Computed values

Nb4Mo2SiGe3 (space group Amm2) by HSE06 → atomic volume 15.8 A^3/atom
CoPt2Ni(100) slab (space group I4/mmm), 9.4 Å film by PBEsol → mean density of states in a window of roughly ±0.2 eV centred on E_F 1.337 states/eV per atom, DOS spin polarization near E_F -60.78 %, maximum local spin moment 2.038 μ_B
Ga (space group Cmcm), (010) surface, 8.0 Å film by r²SCAN+D3(BJ) → mean density of states in a window of roughly ±0.2 eV centred on E_F 0.458 states/eV per atom
Ni2SnS4 (space group Fd-3m) by HSE06 → mean density of states in a window of roughly ±0.4 eV centred on E_F 0.603 states/eV per atom
Ag2TeI6 (space group P-31m), sheet, 4 layers by PBEsol+D3(BJ) → E_vac − E_CBM 4.45 eV
güggenite (MgCu2O3), chromium dopant on a copper site, 1 in 16 by HSE12 → maximum local spin moment 2.615 μ_B
Ca2Co4Ga5Ge (space group Cm), close pair by r²SCAN+rVV10 → mean density of states in a window of roughly ±0.4 eV centred on E_F 0.593 states/eV per atom, pairwise interaction energy ΔE_int (positive = repulsive) -0.103 eV
gamma-InSe (space group R3m), yttrium dopant on an indium site (site 1 of 2), 1 in 14 by r²SCAN+D3(BJ) (remark: doubtful: it includes the strain energy of another functional's geometry) → substitution energy -1.85 eV
ZnPS3, sheet by r²SCAN+D3(BJ)-ATM → valence band maximum below the vacuum level 6.69 eV
ZnIn2SnAs4 (space group I-42m) by BEEF-vdW → computed energy gap between occupied and unoccupied states 0.000 eV
M-type LuTaO4 (space group C2/c), hydrogen dopant on an oxygen site (3-fold site), 6.25% H by PBEsol → computed largest eigenvalue gap in the neighborhood of the Fermi level 3.429 eV, computed energy gap between occupied and unoccupied states 0.207 eV
wurtzite GaAs (space group P63mc), Br substituting for As, 1 in 24 by HSE06 → computed largest eigenvalue gap in the neighborhood of the Fermi level 1.179 eV, computed energy gap between occupied and unoccupied states 0.000 eV [measured: undoped GaAs (sphalerite, F-43m): band gap 1.43 eV (at Γ)]
Co2NiAl(100) slab (space group I-4m2), 3.6 Å film by mBEEF → mean density of states in a window of roughly ±0.2 eV centred on E_F 0.819 states/eV per atom, DOS spin polarization near E_F -38.05 %, maximum local spin moment 1.823 μ_B
LiMnF4 (space group P21/c), (010) surface, 11.6 Å film by HSE06 → γ_surf 0.34 J m-2
AgAuB2O4 (space group C2) by rev-vdW-DF2 (remark: doubtful: the cell and its end members may not have kept one structure) → energy of mixing ΔE_mix (reference states: AgBO2 and AuBO2, both in space group C2/c) -15.18 meV/atom
Li12Nb4PO13 (space group P1) by LDA (remark: doubtful) → maximum local spin moment 0.001 μ_B
TiB2 (space group P-3m1) by vdW-DF3-opt2 → mean density of states in a window of roughly ±0.4 eV centred on E_F 0.139 states/eV per atom
K2Pd3Te4 (space group Fmmm) by PBEsol+SOC → atomic volume 28.9 A^3/atom
Au5Cu4Ga2(100) slab (space group C2/m), 4.3 Å film by PBEsol → work function 4.79 eV
Au4In3Sn2Sb (space group P3m1), neutral tin-site vacancy (4-fold site), 30-atom cell, from the pure elements by PBEsol → ΔE_f 0.96 eV
La3N2S (space group P-3m1), (11-20) surface, 3.8 Å film by PBEsol → mean density of states in a window of roughly ±0.2 eV centred on E_F 0.646 states/eV per atom
Mg6IrPd2 (space group P-3m1) by r²SCAN → computed energy gap 0.00 eV
Mg3VO4 (space group Cmmm), Cr substituting for V, 1 in 4 by PBEsol → total spin moment m_s of the cell 1 μ_B, maximum local spin moment 3.115 μ_B
Hf2Zr2SSe7 (space group P3m1), Te substituting for Se (site 2 of 7), 1 in 28 by r²SCAN (remark: doubtful: it includes the strain energy of another functional's geometry) → substitution energy 0.81 eV
Co4PdNi(11-20) slab (space group P-6m2), 6.3 Å film by r²SCAN → work function 4.51 eV
Co2Cu5(100) slab (space group C2/m), 4.1 Å film by PBEsol → mean density of states in a window of roughly ±0.2 eV centred on E_F 0.806 states/eV per atom, DOS spin polarization near E_F -53.42 %, maximum local spin moment 1.735 μ_B
anti-ThCr2Si2-type La2BiO2, tantalum dopant on a bismuth site, 1 in 5 by r²SCAN → substitution energy 5.37 eV
CdAs2 (space group I4122), hafnium dopant on a cadmium site, 1 in 8 by rSCAN (remark: doubtful: it includes the strain energy of another functional's geometry) → substitution energy 0.90 eV
Ti3CuPt2 (space group P4/mmm) by PET-OMAD-S (machine-learned potential) → elastic constant C44 89.09 GPa, ν_H 0.325, longitudinal sound velocity v_l (polycrystalline) 4.744 km/s, isotropic aggregate V_S 2.417 km/s, Debye temperature derived from elastic moduli 330.1 K
TaIr (space group Pmma), scandium dopant on a tantalum site (site 2 of 2), 1 in 12 by PBEsol → substitution energy -0.04 eV
TaNb4Fe (space group C2/m) by r²SCAN → atomic volume 17.0 A^3/atom
K2MgH4(001) slab (space group I4/mmm), 13.4 Å film by optB88-vdW → valence band maximum below the vacuum level 3.61 eV